According to CCSD(T) with measured sublimation enthalpies, the overall reaction W(CO)<sub>6</sub> (g) → W (s) + 6 CO (g) has a Δ<sub>r</sub>H(298 K) of 2.73 eV.
According to CCSD(T) with measured sublimation enthalpies, the reaction MoCp2Cl2(g) + CH3OH(g) → Mo(s) + 2 CpH(g) + CO(g) + 2 HCl(g) has a Δ<sub>r</sub>H(298 K) of 1.74 eV.
According to ωB97M(2) with measured sublimation enthalpies, the reaction Ir(acac)3(g) + 11 HCOOH(g) → Ir(s) + 2 CO2(g) + 24 CO(g) + 43/2 H2(g) (acac: acetylacetonate) (remark: the same calculation in ωB97M-V missed its lab check) has a Δ<sub>r</sub>H(298 K) of 19.55 eV.
According to ωB97M-V with measured sublimation enthalpies and rev-vdW-DF2's formation energy of the solid, the reaction Ti(C6H6)2(g) + 4 SiH2I2(g) → TiSi2(s) + 2 C6H6(g) + 2 SiHI3(g) + 2 H2(g) + 2 HI(g) (remark: this method missed its lab check) has a Δ<sub>r</sub>H(298 K) of -1.52 eV.
According to ωB97M(2) with measured sublimation enthalpies, the reaction CoCp2(g) + 20 H2O(g) → Co(s) + 10 CO2(g) + 25 H2(g) (remark: the same calculation in ωB97M-V missed its lab check) has a Δ<sub>r</sub>H(298 K) of 7.30 eV.
At the ωB97M(2) with measured sublimation enthalpies and rev-vdW-DF2's formation energy of the solid level, the reaction MoCl5(g) + 11/2 SiHCl3(g) + H2(g) → MoSi2(s) + 7/2 SiCl4(g) + 15/2 HCl(g) (remark: the same calculation in ωB97M-V missed its lab check) shows a Δ<sub>r</sub>H(298 K) of -0.30 eV.
According to ωB97M-V with measured sublimation enthalpies, the reaction Rh(hfac)(CO)2(g) + 1/2 N2H4(g) → Rh(s) + 2 CF3CHO(g) + HCN(g) + 2 CO(g) (hfac: hexafluoroacetylacetonate) (remark: this method missed its lab check) has a Δ<sub>r</sub>H(298 K) of 1.68 eV.
At the ωB97M-V with measured sublimation enthalpies level, the reaction Pt(CH3)3Cp(g) + 23/2 O2(g) → Pt(s) + 8 CO2(g) + 7 H2O(g) (remark: this method missed its lab check) shows a Δ<sub>r</sub>H(298 K) of -51.75 eV.
According to ωB97M(2) with measured sublimation enthalpies, the reaction NiCp(NO)(g) + 5 H2O(g) → Ni(s) + 5 CO(g) + 15/2 H2(g) + NO(g) (remark: the same calculation in ωB97M-V missed its lab check) has a Δ<sub>r</sub>H(298 K) of 6.67 eV.
According to CCSD(T) with measured sublimation enthalpies and rev-vdW-DF2's formation energy of the solid, the reaction Ru(acac)2(CO)2(g) + Al(CH3CH(CH2)CH3)3(g) → RuAl(s) + 9/2 CH3C(CH2)CH3(g) + 6 CO(g) + 5/2 H2(g) (acac: acetylacetonate) has a Δ<sub>r</sub>H(298 K) of 4.65 eV.
According to CCSD(T) with measured sublimation enthalpies and rev-vdW-DF2's formation energy of the solid, the reaction 13 Al(CH3CH(CH2)CH3)3(g) + 9/2 [Cu(Me-amd)]2(g) → Cu9Al4(s) + 9 Al(CH3CH(CH2)CH3)2(Me-amd)(g) + 21 CH3C(CH2)CH3(g) + 21/2 H2(g) (Me-amd: N,N'-dimethylacetamidinate) has a Δ<sub>r</sub>H(298 K) of -4.26 eV.